Computed values

Q: What does r²SCAN give for ScMgPt [Pnma]?
A: The reflectivity (450 nm) is 51 %, the reflectivity (550 nm) is 58 %, the reflectivity (633 nm) is 61 % and the reflectivity (650 nm) is 62 %.

Task: estimate the r²SCAN result for NiPd5As4 [C2/m].
Answer: reflectivity (450 nm) 51 %, reflectivity (550 nm) 58 %, reflectivity (633 nm) 63 % and reflectivity (650 nm) 64 %

Task: estimate the r2SCAN+rVV10 result for SrPdSb2 [Cmcm].
Answer: reflectivity (450 nm) 37 %, reflectivity (550 nm) 46 %, reflectivity (633 nm) 52 % and reflectivity (650 nm) 52 %

Task: estimate the r²SCAN result for Hf3Ni7Si4 [C2/m].
Answer: reflectivity (450 nm) 47 %, reflectivity (550 nm) 52 %, reflectivity (633 nm) 53 % and reflectivity (650 nm) 53 %

Q: What does r²SCAN give for Ni6Zn5Al [P2/m]?
A: The reflectivity (450 nm) is 43 %, the reflectivity (550 nm) is 57 %, the reflectivity (633 nm) is 63 % and the reflectivity (650 nm) is 64 %.

Q: What does r²SCAN give for WNi6Zn [P4/mmm]?
A: The reflectivity (450 nm) is 64 %, the reflectivity (550 nm) is 63 %, the reflectivity (633 nm) is 68 % and the reflectivity (650 nm) is 68 %.

Q: What does r²SCAN give for MgPdPtAu [Pmmm]?
A: The reflectivity (450 nm) is 61 %, the reflectivity (550 nm) is 62 %, the reflectivity (633 nm) is 59 % and the reflectivity (650 nm) is 59 %.

Q: What does r²SCAN give for AgGa2Al [R3m]?
A: The reflectivity (450 nm) is 83 %, the reflectivity (550 nm) is 84 %, the reflectivity (633 nm) is 85 % and the reflectivity (650 nm) is 85 %.

Q: What does r²SCAN give for Y6RhP2Se3 [C2/m]?
A: The reflectivity (450 nm) is 30 %, the reflectivity (550 nm) is 33 %, the reflectivity (633 nm) is 28 % and the reflectivity (650 nm) is 26 %.

Q: What does r²SCAN give for Ta4BTe5 [C2/m]?
A: The reflectivity (450 nm) is 39 %, the reflectivity (550 nm) is 39 %, the reflectivity (633 nm) is 42 % and the reflectivity (650 nm) is 42 %.

Task: estimate the r²SCAN result for HfPt2Ag [I4/mmm].
Answer: reflectivity (450 nm) 53 %, reflectivity (550 nm) 51 %, reflectivity (633 nm) 52 % and reflectivity (650 nm) 53 %

Task: estimate the r²SCAN result for RhAg8 [I4/mmm].
Answer: reflectivity (450 nm) 66 %, reflectivity (550 nm) 74 %, reflectivity (633 nm) 75 % and reflectivity (650 nm) 74 %

Task: estimate the r²SCAN result for FeSi-type PdAl.
Answer: reflectivity (450 nm) 44 %, reflectivity (550 nm) 47 %, reflectivity (633 nm) 56 % and reflectivity (650 nm) 56 %

Q: What does r2SCAN+rVV10 give for Ba3Ag4As4 [Immm]?
A: The reflectivity (450 nm) is 45 %, the reflectivity (550 nm) is 43 %, the reflectivity (633 nm) is 38 % and the reflectivity (650 nm) is 37 %.

Task: estimate the r²SCAN result for Y6Au5Ga [Immm].
Answer: reflectivity (450 nm) 39 %, reflectivity (550 nm) 43 %, reflectivity (633 nm) 47 % and reflectivity (650 nm) 48 %

Q: What does r²SCAN give for SrMg3Ga [P21/m]?
A: The reflectivity (450 nm) is 69 %, the reflectivity (550 nm) is 67 %, the reflectivity (633 nm) is 63 % and the reflectivity (650 nm) is 62 %.